Simulation summary

| compound | system | theory | remark | quadrupole coupling C_Q of ¹⁷O [MHz] | field-gradient asymmetry η |
|---|---|---|---|---|---|
| glassy InGaZnO4 | O atom (bonded to 3 Ga; 2.73 Å from the defect) at an O vacancy (charge 0; the missing O was bonded to 1 In, 2 Ga and 1 Zn; nearest metals In at 1.6 Å, Zn at 2.0 Å, Ga at 2.3 Å, Ga at 2.5 Å and Ga at 2.8 Å) | DFT (r2SCAN) | such values missed their lab check; a learned potential made the glass | 5.63 | 0.23 |